trigonal TaSiC2 (space group #156) | PET-OMAD-S (machine-learned potential) | volume 12 Å3/atom
NbMoS4 (space group P-6m2) | r2SCAN+D3(BJ)-ATM | lowest optical-branch frequency at the BZ center (negative for an imaginary mode) 26.10 cm^-1